First-principles data

| Crystal | Symmetry | Method | Remark | Directional harmonic mean hole mass ⟨1/m<sub>h</sub>*⟩⁻¹ [m_e] |
|---|---|---|---|---|
| Ge<sub>2</sub>SSe<sub>5</sub>Sn | No. 8 | r2SCAN+D3(BJ) | doubtful | 0.409 |
| AlAsMgSe | No. 160 | BEEF-vdW | - | 0.269 |